Calculated properties

orthorhombic CuPd$_2$Pt (space group Cmcm) by PET-OMAD-S (machine-learned potential) → Hill-averaged shear modulus G$_H$ 51.71 GPa, Young's modulus E in the Hill approximation 142.7 GPa, Poisson's ratio ν$_H$ in the Hill approximation 0.379, aggregate compressional wave velocity V$_P$ 4.356 km/s, polycrystalline shear wave velocity 1.921 km/s, Debye temperature from elastic constants 268.1 K
tetragonal W$_4$V$_5$Nb (space group P4/mmm) by MACE-MPA-0 (machine-learned potential) → Hill-averaged shear modulus G$_H$ 54.11 GPa, Young's modulus E in the Hill approximation 151.3 GPa, c$_{11}$ 392.1 GPa, c$_{12}$ 186.0 GPa, c$_{13}$ 176.1 GPa, c$_{33}$ 373.6 GPa
orthorhombic PdIrHf$_2$ (space group Cmcm) by PET-OMat-S (machine-learned potential) → Hill-averaged shear modulus G$_H$ 52.03 GPa, Young's modulus E in the Hill approximation 141.6 GPa, Poisson's ratio ν$_H$ in the Hill approximation 0.361, aggregate compressional wave velocity V$_P$ 4.029 km/s, polycrystalline shear wave velocity 1.881 km/s, Debye temperature from elastic constants 238.4 K
Au3AgSn3 (space group R-3) by PET-OMat-S (machine-learned potential) → Hill-averaged shear modulus G$_H$ 9.59 GPa, Young's modulus E in the Hill approximation 27.12 GPa, c$_{11}$ 73.92 GPa, c$_{12}$ 54.97 GPa, c$_{13}$ 33.09 GPa, c$_{33}$ 79.52 GPa
TiMo3 (space group Immm) by PET-MAD-S 1.6 (machine-learned potential) → Hill-averaged shear modulus G$_H$ 78.18 GPa, Young's modulus E in the Hill approximation 204.3 GPa, Poisson's ratio ν$_H$ in the Hill approximation 0.307, aggregate compressional wave velocity V$_P$ 5.648 km/s, polycrystalline shear wave velocity 2.981 km/s, Debye temperature from elastic constants 395.0 K
monoclinic Ag$_6$Pd$_2$Mg (space group C2/m) by MACE-MPA-0 (machine-learned potential) → Hill-averaged shear modulus G$_H$ 31.53 GPa, Young's modulus E in the Hill approximation 84.68 GPa, Poisson's ratio ν$_H$ in the Hill approximation 0.343, aggregate compressional wave velocity V$_P$ 3.739 km/s, polycrystalline shear wave velocity 1.829 km/s, Debye temperature from elastic constants 236.4 K
rhombohedral AlGaAsSb (space group R3m) by PET-MAD-S 1.6 (machine-learned potential) → Hill-averaged shear modulus G$_H$ 33.61 GPa, Young's modulus E in the Hill approximation 84.38 GPa, c$_{11}$ 105.8 GPa, c$_{12}$ 34.82 GPa, c$_{13}$ 29.03 GPa, c$_{33}$ 120.0 GPa
Ag2PdSnF8 (space group P-1) by DFT (PBEsol) → Hill-averaged shear modulus G$_H$ 8.04 GPa, Young's modulus E in the Hill approximation 21.93 GPa, Poisson's ratio ν$_H$ in the Hill approximation 0.364, aggregate compressional wave velocity V$_P$ 2.651 km/s, polycrystalline shear wave velocity 1.224 km/s
tetragonal Pt$_3$V$_2$ (space group I4/mmm) by MEAM (force field) → Hill-averaged shear modulus G$_H$ 147.3 GPa, Young's modulus E in the Hill approximation 372.8 GPa, c$_{11}$ 609.5 GPa, c$_{12}$ 91.18 GPa, c$_{13}$ 110.1 GPa, c$_{33}$ 541.4 GPa
tetragonal Rh$_5$Zr$_4$Mg (space group P4/mmm) by SevenNet-0 (machine-learned potential) (remark: doubtful: it relaxed to a cell whose proportions differ from the given one's by over 8%) → Hill-averaged shear modulus G$_H$ 26.60 GPa, Young's modulus E in the Hill approximation 74.79 GPa, c$_{11}$ 142.5 GPa, c$_{12}$ 115.5 GPa, c$_{13}$ 131.1 GPa, c$_{33}$ 184.5 GPa
cubic V$_2$RbCsN$_4$ (space group F-43m) by vdW-DF-cx → Hill-averaged shear modulus G$_H$ 41.45 GPa, Young's modulus E in the Hill approximation 110.7 GPa, Γ-point frequency of the computational cell's topmost phonon branch 1056 1/cm, Poisson's ratio ν$_H$ in the Hill approximation 0.335, aggregate compressional wave velocity V$_P$ 6.173 km/s, polycrystalline shear wave velocity 3.076 km/s
HgZn3STe3 (space group P3m1) by SevenNet-0 (machine-learned potential) → Hill-averaged shear modulus G$_H$ 12.13 GPa, Young's modulus E in the Hill approximation 33.19 GPa, c$_{11}$ 55.76 GPa, c$_{12}$ 35.29 GPa, c$_{13}$ 30.52 GPa, c$_{33}$ 73.77 GPa
CoNiGeSi (space group Pmm2) by PET-OMat-S (machine-learned potential) (remark: doubtful: it relaxed to a cell whose proportions differ from the given one's by over 8%) → Hill-averaged shear modulus G$_H$ 46.95 GPa, Young's modulus E in the Hill approximation 128.6 GPa, Poisson's ratio ν$_H$ in the Hill approximation 0.370, aggregate compressional wave velocity V$_P$ 5.550 km/s, polycrystalline shear wave velocity 2.522 km/s, Debye temperature from elastic constants 366.9 K
tetragonal SnZr$_2$ (space group I4/mmm) by PET-MAD-S 1.6 (machine-learned potential) → Hill-averaged shear modulus G$_H$ 25.03 GPa, Young's modulus E in the Hill approximation 69.63 GPa, c$_{11}$ 123.7 GPa, c$_{12}$ 122.7 GPa, c$_{13}$ 81.38 GPa, c$_{33}$ 143.1 GPa
tetragonal Fe$_3$Ti$_2$Zr (space group P4/mmm) by SevenNet-l3i5 (machine-learned potential) → Hill-averaged shear modulus G$_H$ 45.99 GPa, Young's modulus E in the Hill approximation 126.1 GPa, c$_{11}$ 260.2 GPa, c$_{12}$ 100.0 GPa, c$_{13}$ 118.8 GPa, c$_{33}$ 272.5 GPa
GaAl2P3 (space group Cc) by PET-OMAD-S (machine-learned potential) → Hill-averaged shear modulus G$_H$ 43.24 GPa, Young's modulus E in the Hill approximation 110.2 GPa, Poisson's ratio ν$_H$ in the Hill approximation 0.274, Vickers hardness (empirical model) 6.529 GPa, aggregate compressional wave velocity V$_P$ 6.868 km/s, polycrystalline shear wave velocity 3.831 km/s